r2SCAN+U predicts that Pb2NpO5 [No. 71] has an electrons per atom (filled shells, Np 5f) of 3.5, a band centre from the valence band top (filled shells, Np 5f) of -1.62 eV, an electrons per atom (filled shells, O 2p) of 4.7 and a band centre from the valence band top (filled shells, O 2p) of -2.38 eV.
r²SCAN predicts that ZrCuZn [No. 189] has a unscreened plasma energy of free electrons of 3.05 eV, a least unscreened plasma energy over polarisations of 1.87 eV, a lowest plasmon of 14.33 eV, a plasmonic quality −ε1/ε2 at 633 nm of 0.02, a sunlight absorbed by an opaque piece of 43 % and a daylight through a 10 nm film of 19 %.
r2SCAN+rVV10 gives C5H9Al3FN2O12P3 [P-1] a mean electron effective mass of 19.00 m_e.
r2SCAN+U gives Cu2Mn3Sn(PO4)6 [No. 1] an energy above hull of 58 meV/atom, a density of 3.76 g/cm³ and a formation energy with spin-orbit coupling of -2.110 eV/atom.
r2SCAN + spin-orbit coupling predicts that CaLa2ZrO6 [No. 148] has a valence spin splitting of 0.00 meV, a valence spin splitting coefficient α of 0.00 eV Å, a conduction spin splitting of 0.00 meV and a conduction spin splitting coefficient α of 0.00 eV Å.
r2SCAN shifted to the HSE06 gap gives Mg2AlVO6 [No. 146] an onset of direct absorption at 1 per μm of 3.56 eV, a calculated onset above band gap of 0.09 eV, an onset of direct absorption at 10 per μm of 3.69 eV, a direct absorption at 589 nm of 0.00 per μm and an efficiency of an ideal solar cell 0.5 μm thick by direct absorption of 1.0 %.
r²SCAN gives SrAg2InGe [Imm2] a field gradient Vzz (Sr) of 2.83 ×10²¹ V/m², a field gradient's asymmetry (Sr) of 0.65, a quadrupole coupling size (Sr) of 20.9 MHz, a highest NQR line (Sr) of 3.36 MHz, a field gradient Vzz (In) of -4.86 ×10²¹ V/m² and a field gradient's asymmetry (In) of 0.53.
r²SCAN predicts that SrNiSn2 [Cmcm] has a field gradient Vzz (Sr) of 2.16 ×10²¹ V/m², a field gradient's asymmetry (Sr) of 0.48, a quadrupole coupling size (Sr) of 15.9 MHz, a highest NQR line (Sr) of 2.60 MHz, a field gradient Vzz (Ni) of -2.08 ×10²¹ V/m² and a field gradient's asymmetry (Ni) of 0.71.
r2SCAN+U predicts that Cs2RbNpCl6 [P21/c] has a site moments (Np) of 3.70 μB.
r²SCAN gives Bi2InS4F [No. 12] a nearest neighbours (In–S) of 2.54 Å, a nearest neighbours (Bi–S) of 2.67 Å and a nearest neighbours (Bi–F) of 2.76 Å.
r²SCAN gives Mg2PdSn2 [No. 12] a volume of 21.9 Å³/atom.
r²SCAN gives WMnIr6 [No. 187] a log moment slope with log volume of 0.97 and a hydrostatic bulk modulus of 332 GPa.
HSE predicts that Na2Pb2MgO6 [C2/m] has a calculated band gap of 2.70 eV.
r2SCAN+rVV10 predicts that GaUBr6 [C2/m] has an electrons per atom (filled shells, Ga 4s) of 1.9, a band centre from the valence band top (filled shells, Ga 4s) of -2.96 eV, an electrons per atom (filled shells, Ga 4p) of 1.0, an electrons per atom (filled shells, U 6d) of 2.5, an electrons per atom (filled shells, U 5f) of 2.8 and a band centre from the valence band top (filled shells, U 5f) of -1.23 eV.
r2SCAN shifted to the HSE06 gap predicts that Na2LiUSe4 [No. 69] has a refractive index at 589 nm (along a) of 2.81, a refractive index at 589 nm (along b) of 2.92 and a refractive index at 589 nm (along c) of 3.04.
r²SCAN gives CaCuAuGa2 [No. 119] a width of hyperbolic range of 0.00 eV and a mean interband ε2 from 800 to 2500 nm of 25.